W at the coincidence interface of Ir(111) with Si-terminated 3C-SiC(111), one solute atom per 0.77 nm², matched at 4:3 surface cells, rotated by 30°, SiC strained by 1.9% and 1.9% by DFT (PBEsol) (remark: the same calculation in r2SCAN missed its lab check; an idealized interface, with no sites tried inside the SiC; the conductor would break within itself first; includes a transfer of charge that parted faces wouldn't have) -> Rice-Wang change in work of separation per solute atom, solute on the SiC fracture surface (negative if embrittling) 3.80 eV
Al in place of Mo at the CSL interface of tetragonal MoSi2(110) with β-Si3N4(0001), one solute atom per 0.53 nm², with Si3N4 strained 3.1% and 2.8% to fit a 3:1 surface-cell match at 29.9° rotation by r2SCAN meta-GGA (remark: this method missed its lab check; an idealized interface, with no sites tried inside the Si3N4; the fracture surfaces are metastable; may not be fully relaxed; holds only for this coverage, as the guest rebuilds the face; includes a transfer of charge that parted faces wouldn't have) -> Rice-Wang change in work of separation per solute atom, solute on the Si3N4 fracture surface (negative if embrittling) -0.98 eV, change in work of separation per unit area, solute on the Si3N4 fracture surface -0.30 J/m²
Cu (fcc) sigma-3 (112)[1-10] symmetric tilt grain boundary containing Ge, solute coverage of one atom per 0.63 nm² by DFT (PBEsol) (remark: only its sign in r2SCAN was checked against measurements) -> Rice-Wang change in cleavage work per impurity atom (negative when embrittling), impurity at its minimum-energy site on either cleaved surface -0.73 eV
Bi at the Σ5 (001) twist grain boundary in bcc Mo, solute coverage of one atom per 0.99 nm² by r2SCAN meta-GGA (remark: only its sign was checked against measurements) -> effect of solute on work of separation, per solute atom, Rice-Wang (positive = cohesion-enhancing, negative = embrittling), without solute rearrangement to other surface sites -2.40 eV, change in work of separation per area, solute retained at the site exposed by cleavage -0.39 J/m²
Se at the coincidence interface of Cu(111) with bcc Ta(110), one solute atom per 0.78 nm², matched at 14:10 surface cells, rotated by 10.2°, Ta strained by 3.1% and -2.7% by RPBE (remark: the same calculation in r2SCAN missed its lab check; an idealized interface, with no sites tried inside the Ta; the conductor would break within itself first) -> change in ideal work of separation per segregant atom, Rice-Wang thermodynamic model, segregant on the Ta fracture surface (negative if embrittling) -3.09 eV
Mo substituting for Ir at the Σ5 (310)[001] symmetric tilt grain boundary in IrAl with the CsCl structure, solute coverage of one atom per 0.85 nm² by RPBE (remark: not checked against measurements) -> Rice-Wang change in cleavage work per impurity atom (negative when embrittling), impurity at its minimum-energy site on either cleaved surface 0.57 eV
B in an interstitial site at the (011) twin boundary of MnP-structured NiSi, solute coverage of one atom per 0.66 nm² by DFT (PBEsol) (remark: not checked against measurements) -> Rice-Wang change in cleavage work per impurity atom (negative when embrittling), impurity at its minimum-energy site on either cleaved surface -1.18 eV
W-for-Cu substitution at the coincidence-site-lattice interface of θ-CuAl2(001) (Al-terminated) and TaN(0001) (WC-type, Ta-terminated), one solute atom per 1.08 nm², with TaN strained 0.1% and -3.7% to fit a 3:15 surface-cell match at 15° rotation by DFT (PBEsol) (remark: the same calculation in r2SCAN missed its lab check; an idealized interface, with no sites tried inside the TaN; may depend strongly on the coverage; the conductor would break within itself first; the fracture surfaces are metastable) -> Rice-Wang change in work of separation per solute atom, solute on the CuAl2 fracture surface (negative if embrittling) -0.43 eV
S at the Ru(0001)/TiN(001) coincidence interface, one solute atom per 1.01 nm², with TiN strained 3.1% and -0.2% to fit a 16:11 surface-cell match at 4.3° rotation by DFT (PBEsol) (remark: the same calculation in r2SCAN missed its lab check; an idealized interface, with no sites tried inside the TiN) -> Rice-Wang change in work of separation per solute atom, solute on the TiN fracture surface (negative if embrittling) 0.37 eV
In at the [0001] Σ13 (31-40) symmetric tilt grain boundary in hcp Ru, solute coverage of one atom per 0.83 nm² by r2SCAN meta-GGA (remark: only its sign was checked against measurements; the host has moments that may be an artifact) -> effect of solute on work of separation, per solute atom, Rice-Wang (positive = cohesion-enhancing, negative = embrittling), without solute rearrangement to other surface sites -1.19 eV, change in work of separation per area, solute retained at the site exposed by cleavage -0.23 J/m²
P in place of Al at the Al3Sc(111)/AlN(000-1) (wurtzite, N-terminated) coincidence interface, one solute atom per 1.16 nm², with AlN strained 3.2% and 3.2% to fit a 4:13 surface-cell match at 13.9° rotation by r2SCAN meta-GGA (remark: this method missed its lab check; an idealized interface, with no sites tried inside the AlN; the fracture surfaces are metastable; the conductor would break within itself first) -> Rice-Wang change in work of separation per solute atom, solute on the Al3Sc fracture surface (negative if embrittling) -1.03 eV, change in work of separation per unit area, solute on the Al3Sc fracture surface -0.14 J/m²
V at the Cu/TiN coincidence phase boundary with (111) planes facing each other and Ti-terminated TiN, one solute atom per 0.66 nm², with TiN strained -2.4% and -2.4% to fit a 4:3 surface-cell match at 30° rotation by DFT (PBEsol) (remark: the same calculation in r2SCAN missed its lab check; an idealized interface, with no sites tried inside the TiN; the conductor would break within itself first) -> change in ideal work of separation per segregant atom, Rice-Wang thermodynamic model, segregant on the Cu fracture surface (negative if embrittling) 0.43 eV